Calculated properties

When a surface Ta atom (bonded to 10 Ta, and to Si of the adsorbate; level with the adsorbate-free surface's top heavy atom) beside the adsorbed product of the step SiH2Cl* → SiH2* + Cl* (earlier: SiH2Cl2 dissociates at its bond to Cl) on clean (110) surface of tantalum (coverage 0.81 per nm²) is calculated with r2SCAN on r2SCAN+rVV10 geometries (remark: the product may have lower forms), the initial-state Bader charge of Ta (no core hole) is 0.10 e and the net Bader charge of the core-ionized tantalum atom, core-hole charge included is -0.68 e. We ran r2SCAN on a Ta atom (bonded to 1 O at 2.08 Å, 5 N at 2.23 to 2.39 Å and 1 Ta at 2.75 Å; 2.9 Å from the defect's centre; in the electrode's outer plane) at H on O's site (1.9 Å into the amorphous HfO2 from the electrode's outer plane) in a stack of metal-insulator-metal stack (amorphous HfO2, TaN(001) electrodes, O excess of 4.8 atoms/nm²) (remark: one small model of the interface; the stack has a lower, rebuilt form; includes a wider rearrangement of the stack; atoms move off their sites) and found that its ground-state atoms-in-molecules (AIM) charge on Ta is 1.82 e. We ran r2SCAN+rVV10 on one Ta atom on free-standing monolayer 1H-MoS2 with one S vacancy in the upper face, at 4% biaxial tension (where it lands from below) and found that its atoms-in-molecules (AIM) charge on Ta is 1.38 e, its Hirshfeld moment on Ta is 0.03 μ_B, its total magnetisation is 1 μ_B, its r_min(Ta–S) is 2.26 Å and its r_min(Ta–Mo) is 2.59 Å. When Ta migration by the vacancy mechanism in Ni2Al3 (space group P-3m1) (on Ni's site, paired with a vacancy of Ni) is calculated with r2SCAN, the Bader atomic charge of tantalum in the transition-state configuration is -0.57 e, the μ(Ta) at the transition state is 0 μ_B, the relaxation volume at the saddle point is 12.7 Å3, the closest Ta-Al contact in the saddle-point configuration is 2.58 Å and the closest Ta-Ni contact in the saddle-point configuration is 2.60 Å. We ran r2SCAN on the Ta–vacancy complex (Ta_W–V_Se) in 2H-tungsten(IV) selenide (2H polytype, at the measured lattice, charge -1, atom: Ta with 5 Se at 2.54 to 2.57 Å and 2 W at 3.09 Å, part of the defect) and found that its ground-state partial charge on tantalum from Bader analysis is 1.39 e. We ran r2SCAN on substitutional Ta on the W site in amorphous W39Si23N38 (mean over sites) (remark: a learned potential made the glass) and found that its atoms-in-molecules (AIM) charge on Ta is 1.45 e, its volume of the Bader basin of Ta is 13.4 Å3, its local magnetic moment of Ta is 0 μ_B and its d_min(Ta–X), X = any neighbouring atom is 2.08 Å. When La on Zr's site next to Ta on Hf's site in HfZrO4 (space group Pc) (polar orthorhombic phase, Hf and Zr in alternate (001) planes, charge 0, atom: Ta with 7 O at 1.93 to 2.30 Å, part of the defect) is calculated with r2SCAN, the ground-state partial charge on tantalum from Bader analysis is 2.92 e. When a Ta atom (in F5Ta; bonded to 5 F, and to Cl of the surface) of reacted TaF5 (turned into ClF5Ta (with Cl from the slab, on Si)) on Si(100)-(2×1) with two Cl atoms per dimer, one at each end (coverage 0.85 per nm²) is calculated with r2SCAN on r2SCAN+rVV10 geometries (remark: other products may be lower), the initial-state Bader charge of Ta (no core hole) is 3.03 e.